Computed values

compound	space group	case	functional	remark	smallest-magnitude principal value of the ³³S hyperfine tensor [MHz]	intermediate-magnitude principal value of the ³³S hyperfine tensor [MHz]	³³S A-tensor eigenvalue with the largest absolute value [MHz]
monoclinic HfO2	P21/c	Mg on Hf's site next to S on O's site, charge +1, spin 1/2, on the O site with 3 Hf at a mean 2.08 Å, about C1 symmetry, nucleus: S with 1 O at 1.61 Å, 1 Mg at 2.43 Å and 2 Hf at 2.70 to 2.95 Å, part of the defect and with the most spin	HSE	this charge is never the stable one; the isotropic part lacks core polarization	22.2	26.0	226
w-AlN	-	Ca-for-Al substitution complexed with a S-for-N substitution (Ca_Al–S_N), charge +1, spin 1/2, about Cs symmetry, nucleus: S with 3 Al at 2.18 to 2.19 Å and 1 Ca at 2.47 Å, part of the defect, 3.52 Å from the atom with the most spin	HSE	the isotropic part lacks core polarization	0.39	-0.84	-0.84
monoclinic Ga2O3	-	S-for-O substitution (S_O), charge +1, spin 1/2, on the O site with 3 Ga at a mean 1.91 Å, about C1 symmetry, nucleus: S with 3 Ga at 2.22 to 2.46 Å and 1 O at 2.54 Å, part of the defect and with the most spin	HSE	this charge is never the stable one; the isotropic part lacks core polarization	7.98	9.38	185